Simulation summary

C2H8ClNOSi (space group P-1, #2) was studied in B3PW91, where its calculated Eg equals 7.10 eV.